MnRuBiP3 in Pm, monoclinic; GGA-PBEsol; volume 16 Å³/atom
Rh3Ga in Pmmn; r²SCAN; volume 14 Å³/atom
ζ-Ti4N3; r²SCAN; volume 11 Å³/atom
Li9SbAs2 in Immm, orthorhombic; PBEsol+D3(BJ); volume 14 Å³/atom
Au2CuZrTe4 in Fmm2, orthorhombic; r2SCAN+rVV10; volume 30 Å³/atom
Co3PtNi3 in P63/m; MACE-MPA-0 (machine-learned potential); volume 12 Å³/atom
Fe2Pt2Ni7 in C2/m, monoclinic; r²SCAN; volume 12 Å³/atom
Nb2Cr3Mo in R-3m, rhombohedral; HSE12s; volume 14 Å³/atom